Simulation summary

Formula & Space group & Theory & Temperature coefficient of the valence band edge at 300 K (fixed lattice) [meV/K] & Zero-point shift ΔE_VBM without lattice expansion [meV] & Valence band edge shift at 300 K (fixed lattice) [meV] \\
\hline
monoclinic ordered Sc0.25Ga0.75N & Cm, #8 & r²SCAN & 0.24 & 138 & 183 \\